r2SCAN+rVV10 predicts that a SiTe₂Y₃(011) slab (Immm, No. 71) (terminated by half a plane of Y, with Te beneath) has a directionally averaged tensile surface stress of 0.6 N/m.
DFT (r2SCAN) predicts that a CuHo₂O₁₄S₂Te₂(010) slab (P1̄, No. 2) (O-terminated, with O and Te beneath) has a surface formation energy of 0.36 J m⁻².
DFT (r2SCAN) gives the (001) surface of La2SiO5 (C2/c) (ending in La over O) an occupied surface-state energy relative to the VBM of 0.13 eV and a directionally averaged tensile surface stress of 0.3 N/m.
DFT (r2SCAN) predicts that an intermetallic NaAuIn₂(100) slab (Cmcm, No. 63) (NaAuIn₂-terminated, with NaAuIn₂ beneath) has a work function of 3.76 eV.
DFT (r2SCAN) gives the (101) surface of hafnium titanium platinum antimonide (HfTi₂Pt₄Sb₄) (I4̄2m, No. 121) (Sb-terminated, with Pt beneath, from the bulk band edges) an ionisation energy of 5.04 eV.
DFT (r2SCAN) predicts that a BaO₇Si₂Zr(100) slab (P2₁/c, No. 14) (O-terminated, with O and Si beneath, from the bulk band edges) has an ionisation energy of 7.28 eV.
DFT (r2SCAN) predicts that the (101̄1) surface of magnesium iridium fluoride (MgIrF₆) (R3̄, No. 148) (terminated by half a plane of Mg, with F beneath) has a surface formation energy of 0.72 J m⁻².
DFT (r2SCAN) gives a Ga atom occupying an In lattice site paired with a F atom occupying an O lattice site (GaIn–FO) in c-diindium trioxide a lowest calculated energy vs. the NN pair (charge +1, separation 3.83 Å) of 0.28 eV, a lowest calculated energy vs. the NN pair (charge +1, separation 4.03 Å) of 0.30 eV, a lowest calculated energy vs. the NN pair (charge +1, separation 4.28 Å) of 0.29 eV, a lowest calculated energy vs. the NN pair (charge +1, separation 4.3 Å) of 0.26 eV, a lowest calculated energy vs. the NN pair (charge +1, separation 4.31 Å) of 0.30 eV and a lowest calculated energy vs. the NN pair (charge +1, separation 4.34 Å) of 0.28 eV.
r2SCAN+U gives the (100) surface of CaFe2O4 (Pnma) (ending in Ca over O, from the bulk band edges) an ionisation energy of 4.52 eV.
DFT (r2SCAN) gives a random solid solution of ZnTi₀.₅Ge₀.₅O₃ (R3̄, No. 148) an average nearest-neighbor distance d(Ti–O) of 1.97 Å and an average nearest-neighbor distance d(Ge–O) of 1.91 Å.
hybrid DFT (HSE06) predicts that a random solid solution of Cu₀.₃₇₅Ag₀.₆₂₅GaS₂ (I4̄2d, No. 122) has a calculated fundamental gap including spin–orbit effects of 2.08 eV and a calculated bandgap bowing coefficient b of 0.52 eV.
hybrid DFT (HSE06) gives a Zn atom occupying an In lattice site paired with a Se atom occupying a P lattice site (ZnIn–SeP) in zinc-blende indium monophosphide (remark: shallow levels aren't counted) a sole stable charge state q of 0 e.